crystal	space group	case	theory	E_surf [J/m^2]
(101) TaIr surface	Pmma, orthorhombic	Ir-terminated, with Ta beneath	r2SCAN	2.90
(011) Ti₅C₄N surface	Immm, orthorhombic	terminated by half a layer of N, with Ti beneath	r2SCAN	2.41
KBaFeO3	Cmce	(001) surface, ending in O over Ba	r2SCAN+U	0.63
(101̄) LiMo₂SbO₈ surface	C2/c, monoclinic	terminated by 2 O, with O beneath	r2SCAN	0.41
HgCd5O6	C2/m	(131) surface, ending in HgCd5O6 over HgCd5O6	r2SCAN	0.68
(110) CaC₂ surface	I4/mmm, tetragonal	CaC₂-terminated, with CaC₂ beneath	r2SCAN	0.46
Sr2Ag(AsO4)2	C2/m	(001) surface, ending in O over O and Sr	r2SCAN	0.40
Y2C electride	R-3m	(0001) surface, ending in Y over C	r2SCAN+rVV10	0.98
MgGeF6	R-3	(10-11) surface, ending in half a plane of Mg over F	r2SCAN	0.85
(100) Ce₄NS₃Cl₃ surface	Cmc2₁, orthorhombic	terminated by Cl (out of CeSCl), with CeS (out of CeSCl) and Ce₂NSCl beneath	r2SCAN	0.37
(110) chalcopyrite CuBSe₂ surface	-	Se-terminated, with CuB beneath	r2SCAN	0.29
BaSrAs2	P-62m	(10-10) surface, ending in Ba over 2 As	r2SCAN+rVV10	0.90
(101̄) Lu₆Ge₄O₁₇ surface	P2/c, monoclinic	O-terminated, with Ge and Lu beneath	r2SCAN	1.31
(0001) CrNb₄S₈ surface	P6₃/mmc, hexagonal	terminated by half a layer of Cr, with 4 S beneath	r2SCAN	0.64
(100) BaCu₃InS₄ surface	Ama2, orthorhombic	terminated by half a layer of Ba, with S beneath	r2SCAN	0.43
(001) NiPd₂ surface	I4/mmm, tetragonal	Pd-terminated, with Ni beneath	r2SCAN	1.64
Ba2SrWO6	R-3	(0001) surface, ending in half a plane of Sr over Ba	r2SCAN	1.02
(100) Gd₅Ru₂O₁₂ surface	C2/m, monoclinic	terminated by 2 Gd, with 2 O beneath	r2SCAN	1.57
(001) NiSeO₄ surface	Cmcm, orthorhombic	terminated by half a layer of Ni, with O beneath	r2SCAN+U	0.82
(011̄8) Hf₃NbC₂N₂ surface	R3̄m, rhombohedral	Hf₃NbC₂N₂-terminated, with Hf₃NbC₂N₂ beneath	r2SCAN	1.72
(010) MnAsS surface	Pmn2₁, orthorhombic	S-terminated, with Mn beneath	r2SCAN	0.90
(110) CsCl-type LiHg surface	Pm3̄m, cubic	LiHg-terminated, with LiHg beneath	r2SCAN	0.57
(102̄) SrCo(CO₃)₂ surface	P1̄, triclinic	O-terminated, with O and SrCoC₂O₂ beneath	r2SCAN+U	0.47
(0001) SrZr(BO₃)₂ surface	R3̄, rhombohedral	terminated by half a layer of Sr, with BO₃ beneath	r2SCAN	0.87
(110) chalcopyrite In₀.₅Ga₀.₅Sb surface	-	Sb-terminated, with InGa beneath	r2SCAN+rVV10	0.61
(001) Ba₂GdCl₇ surface	P2₁/c, monoclinic	Cl-terminated, with Ba, Cl and Cl beneath	r2SCAN+rVV10	0.44
(110) YMgCu₄ surface	F4̄3m, cubic	terminated by half a layer of Cu, with YMgCu₂ beneath	r2SCAN	1.54
Zr3C2N	P-3m1	(10-11) surface, ending in half a plane of N over Zr	r2SCAN	2.30
(111) ZnSO₄ surface	Cmcm, orthorhombic	terminated by half a layer of Zn, with O beneath	r2SCAN	0.53
FeAl2	Fddd	(010) surface, ending in Al over Fe	r2SCAN	2.18
(001) Hf₃Pd₄P₃ surface	Pnma, orthorhombic	Pd-terminated, with Pd₂P beneath	r2SCAN	1.69
(210) TaTe₄ surface	P4/mcc, tetragonal	Te-terminated, with Te, half a layer of Te and Te beneath	r2SCAN+rVV10	0.30